* tetragonal double perovskite barium yttrium tantalate, point defect Ta_Y: r²SCAN with HSE06 band edges ZPL (h⁺ capture at q = +1) 4.62 eV, E_rel (h⁺ capture at q = +1) 1.13 eV, mean energy of the phonons coupled to hole capture by a centre of charge +1 73 meV, lower bound on the HR factor for hole capture at charge +1 15.4, classical barrier for nonradiative hole capture in charge state +1 2.70 eV, luminescence band maximum for radiative capture of a hole by the defect with charge +1 3.49 eV
* MgSe8Zn7 (F-43m, no. 216), migration of the Mg interstitial, ion charge: 2, path: the easiest: HSE06 on a learned potential's paths activation barrier for hopping 0.82 eV
* Y10Sn3Sb3 (P-62m), (10-10) surface, ending in SnSb over 2 Y: r2SCAN workfunction 3.97 eV
* PbTi2O5 (Pmmn), (011) surface, ending in O over Pb: r2SCAN E_surf 0.83 J m⁻²
* ScV0.25As0.75O4 (I41/amd), random alloy: HSE06 calculated band gap 5.05 eV
* magnesium hafnate(11-20) slab (R3c, no. 161), terminated by half a plane of O, with O, half a plane of O and Mg2Hf2 beneath: r2SCAN calculated electronic band gap of the surface 4.28 eV
* Ba2ZnN2 (I4/mmm), Ba vacancy: HSE06 (remark: further charges may be stable) (+2/−2) charge transition level above the VBM 0.76 eV, (+2/−2) charge transition level below the CBM 0.51 eV
* CaO4Zn3 (Cm, no. 8), point defect V_Ca, growth conditions giving the lowest defect formation energy: r²SCAN with HSE06 band edges (remark: further charges may be stable) E_f(q = -2, E_F = E_VBM) 6.65 eV